DFT results

r2SCAN+U+rVV10 predicts that rhombohedral F8 Mg1 Ni3 in R-3m, No. 166 has a Ni quadrupolar coupling magnitude of 1.52 MHz and a highest ν_NQR(Ni) of 0.776 MHz.